According to transition-state theory on r2SCAN+rVV10, methanesulfonic acid adsorbed on methylated a-SiO₂ slab modeling SiOCH, bearing 2.8 Si-CH₃ groups and 1.4 OH groups per nm² (in-plane cell area 1.45 nm², pressure of the gas 10 Pa) (remark: not checked against measurements; one patch of a glass that a learned potential made; the slab may have a lower form) has a common logarithm of the fraction of sites occupied by the intact molecule at equilibrium at 250 °C, disregarding reactions of -4.9.
At the transition-state theory on r2SCAN+rVV10 level, tetrakis(ethylmethylamido)hafnium adsorbed on a full inhibitor layer of butanethiol (bound by BuSH → C4H9S* + ½ H2; 5.7 per nm²) on bare Ru(0001) (1.57 nm² cell, gas at 10 Pa) (remark: not checked against measurements; with estimated vibrations) shows a common logarithm of the fraction of sites occupied by the intact molecule at equilibrium at 250 °C, disregarding reactions of -10.9.
At the transition-state theory on HSE06-D3(BJ)//r2SCAN+rVV10 level, MoCl5 adsorbed on a full inhibitor layer of acetylacetone (enol) (bound by Hacac + OH* → C5H7O2* + H2O; 2.8 per nm²) on wurtzite-type CoO(0001) surface with a bridging OH coverage of 5.7 nm⁻² (model of the native oxide of Co) (in-plane cell area 1.40 nm², pressure of the gas 10 Pa) (remark: not checked against measurements; a surface atom is drawn up, over an unknown barrier; with estimated vibrations) shows a common logarithm of the fraction of sites occupied by the intact molecule at equilibrium at 400 °C, disregarding reactions of 0.0.
According to transition-state theory on HSE06-D3(BJ)//r2SCAN+rVV10, bis(ethylcyclopentadienyl)ruthenium adsorbed on a full inhibitor layer of methanesulfonic acid (bound by MeSO3H + NH2* → CH3SO3* + NH3; 3.4 per nm²) on amorphous Si3N4 with 4.3 NH2 and 4.3 NH per nm² (1.16 nm² cell, gas at 10 Pa) (remark: not checked against measurements; one patch of a glass that a learned potential made; the slab has a lower form; with estimated vibrations) has a common logarithm of the fraction of sites occupied by the intact molecule at equilibrium at 250 °C, disregarding reactions of -7.1.
At the transition-state theory on ωB97M-V//r2SCAN+rVV10 level, tetrakis(ethylmethylamido)hafnium adsorbed on a full inhibitor layer of butylphosphonic acid (bound by BuPO3H2 + OH* → PC4H10O3* + H2O; 3.3 per nm²), less one molecule per cell, on amorphous HfO2 with 6.7 OH per nm² (1.19 nm² cell, gas at 10 Pa) (remark: not checked against measurements; one patch of a glass that a learned potential made; with estimated vibrations) shows a common logarithm of the fraction of sites occupied by the intact molecule at equilibrium at 250 °C, disregarding reactions of -2.7.
According to transition-state theory on optB88-vdW//r2SCAN+rVV10, H2 adsorbed on a full inhibitor layer of acetic acid (bound by AcOH + OH* → C2H3O2* + H2O; 5.4 per nm²) on amorphous Al₂O₃ with 7.2 OH/nm² (in-plane cell area 1.11 nm², pressure of the gas 10 Pa) (remark: r2SCAN+rVV10 missed its lab check on layers' densities and losses; one patch of a glass that a learned potential made; the reference surface relaxed to a lower form; the slab has a lower form) has a common logarithm of the fraction of sites occupied by the intact molecule at equilibrium at 250 °C, disregarding reactions of -7.5.
According to transition-state theory on optB88-vdW//r2SCAN+rVV10, NH3 adsorbed on a full inhibitor layer of acetic acid (bound by AcOH → C2H3O2* + ½ H2; 7.4 per nm²) on clean (110) surface of tungsten (in-plane cell area 1.48 nm², pressure of the gas 10 Pa) (remark: r2SCAN+rVV10 missed its lab check on layers' densities and losses) has a common logarithm of the fraction of sites occupied by the intact molecule at equilibrium at 250 °C, disregarding reactions of -7.8.
At the transition-state theory on HSE06-D3(BJ)//r2SCAN+rVV10 level, MoCl5 adsorbed on a full inhibitor layer of (dimethylamino)trimethylsilane (bound by SiMe3(NMe2) + H* → SiC3H9* + C2H7N; 2.8 per nm²) on Cu2O(100) with 5.6 bridging OH per nm² (a model of copper's native oxide) (1.43 nm² cell, gas at 10 Pa) (remark: not checked against measurements; its electronic state is in doubt; the adsorbed precursor is ionized, so this holds only at about one per cell; with estimated vibrations) shows a common logarithm of the fraction of sites occupied by the intact molecule at equilibrium at 400 °C, disregarding reactions of -7.5.